DFT results

According to r²SCAN, the (11-20) surface of HfNiP in P63/mmc (5.5 Å film) has a specific surface energy of 2.24 J/m². At the GGA-PBEsol level, the (10-10) surface of SmAgPb in P63mc (4.2 Å film) shows a specific surface energy of 0.97 J/m². According to vdW-DF2, Pb₄CdSTe₄ (112̄0) in R3̄m (thickness t = 8.8 Å) (remark: doubtful: it includes the strain energy of another functional's geometry) has a specific surface energy of 0.16 J/m². At the MS-B86bl level, La₂Rh₂In (1 0 0) in P4/mbm (thickness t = 7.6 Å) (remark: doubtful: it includes the strain energy of another functional's geometry) shows a specific surface energy of 0.91 J/m². At the GGA-PBEsol level, MgCd₄S₂Te₃ (112̄0) in R3m (thickness t = 4.4 Å) shows a specific surface energy of 0.24 J/m². According to GGA-PBEsol, AgCu₉ (1 0 0) in Cmmm (thickness t = 7.3 Å) has a specific surface energy of 1.70 J/m². According to GGA-PBEsol, the (11-20) surface of BeZnS2 in Cm (5.4 Å film) has a specific surface energy of 0.60 J/m². According to r2SCAN+D3(BJ)-ATM, FrLiMgTe₂ (1 0 0) in I4̄m2 (thickness t = 13.9 Å) has a specific surface energy of 0.52 J/m². At the vdW-DF3-opt2 level, Hf₂PdCu₂ (1 0 1) in P4/mbm (thickness t = 12.3 Å) (remark: doubtful: it includes the strain energy of another functional's geometry) shows a specific surface energy of 2.07 J/m². At the LDA level, the (100) surface of ScCoFeGe2 in I-4m2 (5.8 Å film) (remark: doubtful: it includes the strain energy of another functional's geometry) shows a specific surface energy of 2.35 J/m². According to GGA-PBEsol, the (11-20) surface of Eu2PBr in R-3m (4.2 Å film) has a specific surface energy of 0.78 J/m². According to r²SCAN, Co₃Pd (0001) in P6₃/mmc (thickness t = 8.2 Å) has a specific surface energy of 2.03 J/m². According to r²SCAN, Co₄Ni₅ (0 0 1) in I4/mmm (thickness t = 6.9 Å) has a specific surface energy of 2.51 J/m². According to HISS, Pd₅Sn₂ (0 1 0) in Ibam (thickness t = 12.5 Å) (remark: doubtful: it includes the strain energy of another functional's geometry) has a specific surface energy of 1.45 J/m². At the GGA-PBEsol level, VSiO₃ (0 0 1) in C2/c (thickness t = 7.4 Å) (remark: not the ground state) shows a specific surface energy of 0.93 J/m². According to GGA-PBEsol, Mn₂Fe₂Co (101̄1) in R3̄m (thickness t = 4.2 Å) (remark: doubtful) has a specific surface energy of 3.25 J/m².